We ran PET-OMat-S (machine-learned potential) on CuCo₂Ni in No. 166 and found that its heat of formation is 0.07 eV atom⁻¹. We ran revTPSS on zinc-blende Sn₀.₅Ge₀.₅ and found that its heat of formation is 0.02 eV atom⁻¹. When W₂TaMoP₄ in No. 187 is calculated with PBE, the heat of formation is -0.61 eV atom⁻¹. We ran PBE on ordered Ga₀.₅Al₀.₅As in No. 21 and found that its heat of formation is -0.42 eV atom⁻¹. We ran optB86b-vdW on ordered Ge₀.₇₅Si₀.₂₅ in No. 11 (remark: doubtful: it includes the strain energy of another functional's geometry) and found that its heat of formation is 0.04 eV atom⁻¹. When In₆AsSb₅ in No. 8 is calculated with PBEsol, the heat of formation is -0.08 eV atom⁻¹. When VW₃Ge₂Si₆ in No. 8 is calculated with PET-MAD-S 1.6 (machine-learned potential), the heat of formation is -0.22 eV atom⁻¹. We ran LDA on beta1-Cu₃Al in No. 225 (remark: doubtful: it includes the strain energy of another functional's geometry) and found that its heat of formation is -0.20 eV atom⁻¹. In the lab, Cu3Al (phase not stated) shows a formation enthalpy of -16.8 kcal/mol, or -0.182 eV/atom (298 K). When ordered Sc₀.₅Al₀.₅N in No. 74 is calculated with PBE (remark: doubtful: it includes the strain energy of another functional's geometry), the heat of formation is -1.43 eV atom⁻¹. When ZrVS₄ in No. 164 is calculated with PBE+D3(BJ), the heat of formation is -1.23 eV atom⁻¹. We ran PBEsol on GeBiInTe₄ in No. 119 and found that its heat of formation is -0.07 eV atom⁻¹. We ran revTPSS on LuScInN₃ in No. 44 (remark: doubtful: it includes the strain energy of another functional's geometry) and found that its heat of formation is -1.24 eV atom⁻¹. We ran PBE on Si₂CO₆ in No. 21 and found that its heat of formation is -2.04 eV atom⁻¹. We ran LDA on BiVSe4 in Cm (remark: doubtful: it includes the strain energy of another functional's geometry) and found that its heat of formation is -0.32 eV atom⁻¹. We ran r2SCAN on TiSn₂O₆ in No. 5 and found that its heat of formation is -2.28 eV atom⁻¹. When InNiZrF₇ in No. 63 is calculated with PBE+U, the heat of formation is -3.13 eV atom⁻¹. We ran LDA on Sn₂SeO₃ in No. 166 (remark: doubtful: it includes the strain energy of another functional's geometry) and found that its heat of formation is -1.41 eV atom⁻¹. We ran LDA on CsCdI2Br in Fmmm and found that its heat of formation is -1.29 eV atom⁻¹. We ran LDA on NaBiSe2 in R-3m (remark: doubtful: it includes the strain energy of another functional's geometry) and found that its heat of formation is -0.70 eV atom⁻¹. When InLi₇O₄ in No. 47 is calculated with PBE+D3(BJ), the heat of formation is -1.50 eV atom⁻¹. We ran PBEsol on Pb2ZnSn2Te5 in P4mm and found that its heat of formation is -0.12 eV atom⁻¹. When MgCdZn2O4 in Cm is calculated with r2SCAN (remark: doubtful: it includes the strain energy of another functional's geometry), the heat of formation is -1.83 eV atom⁻¹. When ZnIn₂S₄ in No. 40 is calculated with LDA (remark: doubtful: it includes the strain energy of another functional's geometry), the heat of formation is -0.69 eV atom⁻¹. We ran MACE-MPA-0 (machine-learned potential) on LiLu₄AlSe₈ in No. 216 and found that its heat of formation is -1.61 eV atom⁻¹. When NbVN₂ in No. 174 is calculated with r2SCAN (remark: doubtful: it includes the strain energy of another functional's geometry), the heat of formation is -1.32 eV atom⁻¹. We ran revPBE+D3(BJ) on CdZnAsI in P3m1 (remark: doubtful: it includes the strain energy of another functional's geometry) and found that its heat of formation is -0.29 eV atom⁻¹. We ran SevenNet-0 (machine-learned potential) on ordered Ga₀.₅Al₀.₅N in No. 156 and found that its heat of formation is -0.99 eV atom⁻¹. When Mg2CaHgTe4 in R3m is calculated with r2SCAN (remark: doubtful: it includes the strain energy of another functional's geometry), the heat of formation is -0.92 eV atom⁻¹. When ordered Hf₀.₂₅Ti₀.₇₅Si in No. 47 is calculated with LDA, the heat of formation is -0.58 eV atom⁻¹. When Ba2YNbO6 in Fm-3m is calculated with SevenNet-l3i5 (machine-learned potential), the heat of formation is -3.04 eV atom⁻¹. When ordered Sn₀.₂₅Ge₀.₇₅S in No. 6 is calculated with SevenNet-0 (machine-learned potential) (remark: doubtful: it includes the strain energy of another functional's geometry), the heat of formation is -0.31 eV atom⁻¹. When Mg2Ti3O8 in P63mc is calculated with SevenNet-l3i5 (machine-learned potential), the heat of formation is -2.94 eV atom⁻¹.